According to r²SCAN+rVV10, TlPt2S3 (P6_3mc) (remark: without LO-TO splitting) has a highest-frequency Γ mode without LO–TO splitting of 357 1/cm.
According to r2SCAN, AgBiS2 (silver bismuth sulfide) (R-3m) (remark: without LO-TO splitting) has a highest-frequency Γ mode without LO–TO splitting of 252 1/cm.
According to r2SCAN, LiMgVO4 (I2_12_12_1) (remark: without LO-TO splitting) has a highest-frequency Γ mode without LO–TO splitting of 866 1/cm.
At the r²SCAN+rVV10 level, yavapaiite-type BaSn(PO4)2 (remark: without LO-TO splitting) shows a highest-frequency Γ mode without LO–TO splitting of 1187 1/cm.
At the r2SCAN level, LaAuO3 (Pnma) (remark: without LO-TO splitting) shows a highest-frequency Γ mode without LO–TO splitting of 615 1/cm.
According to r²SCAN+rVV10, ZrOF2·3H2O (Cmcm) (remark: without LO-TO splitting) has a highest-frequency Γ mode without LO–TO splitting of 3688 1/cm.
According to r²SCAN+rVV10, NbOF3 (niobium oxytrifluoride) (Cmcm) (remark: without LO-TO splitting) has a highest-frequency Γ mode without LO–TO splitting of 949 1/cm.
At the PBEsol level, TlBaLaF6 (I4mm) (remark: without LO-TO splitting) shows a highest-frequency Γ mode without LO–TO splitting of 365 1/cm.
According to r²SCAN+rVV10, Sn2SBr2 (P-3m1) (remark: without LO-TO splitting) has a highest-frequency Γ mode without LO–TO splitting of 212 1/cm.
According to r²SCAN+rVV10, LuAg3Sc2S6 (P-31m) (remark: without LO-TO splitting) has a highest-frequency Γ mode without LO–TO splitting of 305 1/cm.
At the r2SCAN level, MgH2 (magnesium hydride) (R3) (remark: without LO-TO splitting) shows a highest-frequency Γ mode without LO–TO splitting of 1496 1/cm.
At the r2SCAN level, BaIF (Pnma) (remark: without LO-TO splitting) shows a highest-frequency Γ mode without LO–TO splitting of 274 1/cm.
At the r²SCAN+rVV10 level, CsN3 (cesium azide) (C2/m) (remark: without LO-TO splitting) shows a highest-frequency Γ mode without LO–TO splitting of 2079 1/cm. As measured, CsN3 (I4/mcm) has a highest zone-centre phonon of 2022 cm⁻¹ (azide antisymmetric stretch (nu3), infrared active).
At the r2SCAN level, KNa2CuO2 (I4mm) (remark: without LO-TO splitting) shows a highest-frequency Γ mode without LO–TO splitting of 628 1/cm.
At the HSE06 level, Cs2KCa2F7 (I4/mmm) (remark: without LO-TO splitting) shows a highest-frequency Γ mode without LO–TO splitting of 441 1/cm.
According to r²SCAN+D4, GePSeS2 (P2_1/c) (remark: without LO-TO splitting) has a highest-frequency Γ mode without LO–TO splitting of 582 1/cm.
According to r2SCAN, CaGaAlS4 (I-4) (remark: without LO-TO splitting) has a highest-frequency Γ mode without LO–TO splitting of 473 1/cm.
At the r2SCAN level, NaAl(SO4)2 (P-3) (remark: without LO-TO splitting) shows a highest-frequency Γ mode without LO–TO splitting of 1313 1/cm.
According to r²SCAN+rVV10, Li4HgP2 (R-3m) (remark: without LO-TO splitting) has a highest-frequency Γ mode without LO–TO splitting of 412 1/cm.
At the r2SCAN level, CsCdF3 (P63/mmc) (remark: without LO-TO splitting) shows a highest-frequency Γ mode without LO–TO splitting of 514 1/cm.
According to r²SCAN+rVV10, ZrTiS6 (Pm) (remark: without LO-TO splitting) has a highest-frequency Γ mode without LO–TO splitting of 573 1/cm.
According to r2SCAN, CsGaO2 (Cmc2_1) (remark: without LO-TO splitting) has a highest-frequency Γ mode without LO–TO splitting of 858 1/cm.
At the r2SCAN level, LaTiTaO6 (P312) (remark: without LO-TO splitting) shows a highest-frequency Γ mode without LO–TO splitting of 757 1/cm.
According to r²SCAN+rVV10, NbO2(ClO2) (Pc) (remark: without LO-TO splitting) has a highest-frequency Γ mode without LO–TO splitting of 916 1/cm.